{"formula": "BeInAl2SiN5", "sg": "P21", "xc": "the Wannier-Mott model (on r2SCAN's masses and permittivity)", "remark": "by the Wannier-Mott model", "calculated Eb of the optical-gap exciton [eV]": 0.16}
{"formula": "MgCd3Te4", "sg": "P-43m", "xc": "the Wannier-Mott model (on r2SCAN's masses and permittivity)", "remark": "by the Wannier-Mott model", "calculated Eb of the optical-gap exciton [eV]": 0.03}